{"compound": "amorphous mixed oxide of indium, gallium and zinc in the atomic proportions 2:1:3", "system": "O atom (bonded to 1 In, 1 Ga and 2 Zn; 3.53 Å from the defect) at an O vacancy (charge +2; the missing O was bonded to 2 In and 1 Zn; nearest metals Zn at 2.1 Å, In at 2.2 Å, In at 2.3 Å, In at 3.3 Å and Zn at 3.5 Å)", "method": "r2SCAN meta-GGA", "remark": "not checked against measurements; a learned potential made the glass; without the cell's charged background, about 0.2 eV higher per unit of positive charge; with the core hole its sign may differ", "initial-state O 1s core-level shift (CLS) from the mean O binding energy in the defect-free film [eV]": -0.10, "initial-state O 1s core-level shift (CLS) from the same atom's binding energy in the pristine structure [eV]": -0.04}
{"compound": "the reaction cyclo[CH(SiCl)CHCHCHCH]* → cyclo[CH(Si)CHCHCHCH]* + Cl* on Si-terminated NbSi2(10-12)", "method": "harmonic transition-state theory on rev-vdW-DF2", "remark": "this method missed its lab check on barriers; the barrier may be too low, as DFT didn't follow the whole path", "log10 of the forward rate coefficient in s⁻¹ at 200 °C": 7.9, "log10 of the forward rate coefficient in s⁻¹ at 300 °C": 8.6, "log10 of the forward rate coefficient in s⁻¹ at 400 °C": 9.2, "log10(k_rev/s⁻¹) at 300 °C, per site at unit coverages": 3.4}
{"compound": "breaking of the Sc-O bond in a cluster model of Sc₂O₃, Sc(OH)F(H₂O)-OSc(OH)₂(H₂O), on reaction with HF in the aqueous phase", "system": "3 extra explicit H2O, [etchant] = 1 M, incoming ligand coordinates to the metal first", "method": "ωB97M-V/SMD//B3LYP-D4", "remark": "this method missed its lab check; includes the metal's uptake of water; the metal may hold too few waters; forms with a further bridge, which can be much lower, were left out", "E_el(reactant complex) − E_el(separated reactants) [kJ mol⁻¹]": -159.0, "electronic energy of the first transition state (Sc-F bond formation) relative to the separated reactants [kJ mol⁻¹]": -130.9, "E_el(intermediate) − E_el(separated reactants) with the bond intact and a new non-H2O ligand on the metal [kJ mol⁻¹]": -190.7, "second-step (Sc–O bond scission) transition-state electronic energy relative to the reactants at infinite separation [kJ mol⁻¹]": -147.2, "relative electronic energy of the product complex (separated reactants set to zero) [kJ mol⁻¹]": -165.8}
{"compound": "2H-MoS₂ (monolayer, free-standing), defect: NO_S", "method": "r2SCAN+rVV10", "remark": "the same atoms are lower as another defect; such values missed their lab check", "(+/0) charge transition level above the VBM [eV]": -0.16, "donor ionization energy (+/0) [eV]": 1.93, "charge-state transition energy E(+1/0) on the absolute vacuum scale [eV]": -6.32, "acceptor ionization energy (0/-) [eV]": 0.97, "(0/-) charge transition level below the CBM [eV]": 0.80, "charge-state transition energy E(0/-1) on the absolute vacuum scale [eV]": -5.19}
{"compound": "neutral Mg atom interacting with a neutral Cl atom in vacuum", "system": "lowest-energy spin-unrestricted solution found", "method": "scalar-relativistic r2SCAN", "expectation value of S² at a separation of 1.5 Å": 0.75, "expectation value of S² at a separation of 1.6 Å": 0.75, "expectation value of S² at a separation of 1.8 Å": 0.75, "expectation value of S² at a separation of 2 Å": 0.75}
{"compound": "gas-phase reaction Ge(OMe)2 → Ge(OMe) + OMe", "method": "ωB97M(2)//PBE0-D3(BJ)", "remark": "not checked against measurements", "BDE at 298 K [kJ mol⁻¹]": 390.8}
{"compound": "amorphous TiO₂ surface bearing 4.1 OH groups per nm²", "system": "reaction C5H13O2Si* + H* → C3H8 + C2H6O2Si* at a full inhibitor layer of trimethoxy(propyl)silane (bound by Si(nPr)(OMe)3 + H* → SiC5H13O2* + CH4O; 2.0 per nm²), 1.46 nm² periodic slab model", "method": "transition-state theory on optB88-vdW//r2SCAN+rVV10", "remark": "r2SCAN+rVV10 missed its lab check on layers' densities and losses; a higher saddle may lie on the way; one patch of a glass that a learned potential made; other bonds change too", "Arrhenius activation energy of the forward reaction at 250 °C [eV]": 1.97, "base-10 logarithm of the forward rate constant in s⁻¹ at 250 °C": -5.6, "log10(k_rev/s⁻¹) at 250 °C": -7.1}
{"compound": "the gas-phase dissociation GeOI → GeI + O", "method": "CCSD(T)//ωB97X-D3(BJ)", "remark": "not checked against measurements", "BDE at 0 K [eV]": 4.21}